First-principles data

| Compound | Space group | System | Method | Remark | Result |
|---|---|---|---|---|---|
| gamma-AlTi | P4/mmm | (101) facet, 13.9 Å thick | WC | - | DOS within ~0.2 eV of E_F 1.117 states/eV per atom |
| Ni2GeSi | Pmc21 | - | PBEsol | - | DOS within ~0.2 eV of E_F 0.274 states/eV per atom |
| hcp Hf | P63/mmc | (0001) surface, 7.6 Å film | PBEsol | - | DOS within ~0.2 eV of E_F 1.795 states/eV per atom |
| CN2Ti3 | Cmmm | (010) facet, 19.1 Å thick | r²SCAN | - | DOS within ~0.2 eV of E_F 0.341 states/eV per atom |
| HfTa2Ge2Si4 | C222 | (001) surface, 6.7 Å film | WC | - | DOS within ~0.2 eV of E_F 0.850 states/eV per atom |
| MoN2Zr | P-6m2 | (11-20) facet, 7.5 Å thick | PBE | - | DOS within ~0.2 eV of E_F 0.718 states/eV per atom |
| AlCuNi | I4mm | - | PBEsol | - | DOS within ~0.2 eV of E_F 0.446 states/eV per atom; avg. Fermi velocity v_F 6.587 10⁵ m/s; elastic tensor component C11 170.9 GPa; elastic tensor component C12 174.8 GPa; elastic tensor component C13 148.5 GPa; elastic tensor component C33 211.3 GPa |
| beta-SrSi2 | I41/amd | (100) surface, 4.4 Å film | r²SCAN | doubtful | DOS within ~0.2 eV of E_F 0.574 states/eV per atom |
| Mo4ReS10 | Cm | 2D slab, 2L | PBE+D3(BJ) | - | DOS within ~0.2 eV of E_F 0.370 states/eV per atom |
| CoPW | Pnma | (010) facet, 5.6 Å thick | PBEsol | - | DOS within ~0.2 eV of E_F 0.926 states/eV per atom |
| TaWS4 | Pmma | sheet, 2 layers | optB88-vdW | - | DOS within ~0.2 eV of E_F 0.433 states/eV per atom |
| CHf2N | R-3m | (11-20) facet, 8.0 Å thick | PBE | - | DOS within ~0.2 eV of E_F 0.256 states/eV per atom |